Calculated properties

| Crystal | Space group | Functional | Formation energy [eV per atom] |
|---|---|---|---|
| Ni2Au3CuSn6 | P-31m | PBEsol | -0.2 |